First-principles data

r2SCAN+rVV10 run on CdZn5O6 (P3m1) finished: theoretical band gap = 0.55 eV
GFN1-xTB (tight binding) run on ordered Si0.5Ge0.2Sn0.3 (R3m), P = 1.5 GPa finished: volume = 24.9 Å³/atom
LDA run on Sc2In2GaN5 (R3m), -0.75% biaxial strain in the (0001) plane finished: hole mass (harmonic mean over directions) = 0.448 m_e, energy relative to the unstrained cell = 2.078 meV/atom, mean in-plane stress, positive in tension = -3.723 GPa
SevenNet-l3i5 (machine-learned potential) run on IrCo3Si4 (R3) finished: bulk modulus = 221 GPa
r2SCAN run on InAu3O2 (Pmma), uniaxial [001] strain of +1.5% finished: lattice constant a = 7.560 Å, lattice constant b = 6.106 Å, lattice constant c = 5.033 Å, density = 10.54 g/cm³, mean distance to the nearest neighbour = 2.095 Å, shortest distance from In to its first shell of neighbours = 2.386 Å
PBEsol run on K3TaNb2O9 (P4mm) finished: volume = 12.7 Å³/atom
PBEsol run on HfSi3O8 (Fmm2), P = 6 GPa finished: longest distance from Si to its first shell of neighbours = 1.606 Å, change in volume = -5.464 %
PBEsol run on ordered AlAs0.75Sb0.25 (Amm2) finished: theoretical band gap = 0.69 eV
PBEsol run on SrSc2HfO6 (R32) finished: density = 6.018 g/cm³, mean distance to the nearest neighbour = 2.036 Å, lattice constant a = 5.616 Å, lattice constant c = 13.70 Å, mean distance from the Sc site to its 6 nearest neighbours = 2.089 Å
GLLB-SC run on CdZn2Te3 (C222_1) finished: electron effective mass = 0.09 m_e
PET-MAD-S 1.6 (machine-learned potential) run on CdTiPAs (R3m), +2% (0001) biaxial strain finished: lowest optical phonon at the zone centre (negative if imaginary) = 55.21 cm⁻¹
PBEsol run on LaNi2Si3 (P6/mmm), +1.6% (0001) biaxial strain finished: lattice constant a = 5.274 Å, lattice constant c = 3.773 Å, density = 6.221 g/cm³, mean distance to the nearest neighbour = 2.528 Å, shortest distance from La to its first shell of neighbours = 3.045 Å, longest distance from La to its first shell of neighbours = 3.243 Å
PBE run on LaNiCdSi (Cmmm) finished: density = 6.760 g/cm³, mean distance to the nearest neighbour = 2.594 Å, lattice constant a = 4.166 Å, lattice constant b = 18.09 Å, lattice constant c = 4.408 Å, mean distance from the Cd site to its 4 nearest neighbours = 2.674 Å
PBEsol run on Nb4CN3 (P-3m1), uniaxial [0001] strain of +0.5% finished: lattice constant a = 3.056 Å, lattice constant c = 10.69 Å, density = 8.171 g/cm³, mean distance to the nearest neighbour = 2.183 Å, shortest distance from N to its first shell of neighbours = 2.186 Å, longest distance from N to its first shell of neighbours = 2.296 Å
PBE run on Ba2SbTaO6 (P4/mmm) finished: density of states within about 0.2 eV of the Fermi level = 0.109 states/eV per atom
RPBE run on Ga2PSb (R3m), +1% biaxial strain in the (0001) plane finished: density of states within about 0.2 eV of the Fermi level = 0.042 states/eV per atom
PBEsol run on ordered W0.5Mo0.5Ge0.5Si1.5 (Cm), uniaxial [100] strain of +3% finished: lattice constant a = 8.801 Å, lattice constant b = 3.206 Å, lattice constant c = 6.458 Å, density = 8.639 g/cm³, mean distance to the nearest neighbour = 2.604 Å, shortest distance from Ge to its first shell of neighbours = 2.649 Å
MEAM (force field) run on Fe9Co5Ni2 (P4/mmm), uniaxial [100] strain of -1.2% finished: volume = 11.6 Å³/atom
PBE run on Ti3SiO8 (Cmmm), [010], [100] shear strain component = +3.6% finished: hole mass (harmonic mean over directions) = 2.744 m_e
WC run on ordered Zr0.5Hf0.5O2 (P4/mmm) finished: theoretical smallest direct gap = 3.399 eV
r2SCAN run on ZrVMo2 (P2/m) finished: density of states within about 0.2 eV of the Fermi level = 1.095 states/eV per atom, mean Fermi velocity = 4.052 10⁵ m/s
LDA run on Mg2MnSe3 (C2/m), +1% (100) biaxial strain finished: largest spin moment on one atom = 4.589 μB
MACE-MPA-0 (machine-learned potential) run on KScPb2S6 (Amm2) finished: formation energy = -0.69 eV/atom
PBE run on NdCrS3 (Pnma) finished: formation energy = -1.70 eV/atom